Calculated properties

Calculations on the reaction Ru(chd)(CO)3 → C9H7O3Ru* + H* (by C-H scission; Ru(chd)(CO)3 = tricarbonyl(1,3-cyclohexadiene)ruthenium) at a full inhibitor layer of butanal (bound by butanal → C4H7O* + ½ H2; 3.8 per nm²), less one molecule per cell, on pristine Ru(0001) (1.57 nm² cell) with rev-vdW-DF2//r2SCAN+rVV10 (remark: not checked against measurements; the inhibitors move aside, over an unknown barrier) yield an energy of the adsorbed products relative to the separated reactants of -1.20 eV.
Calculations on AlCl₃* dissociation to AlCl₂* + Cl* at the (111) surface of iridium with r2SCAN+rVV10//rev-vdW-DF2 (remark: this method puts whole depositions too far uphill) yield a ΔrE for separately adsorbed species of -0.09 eV.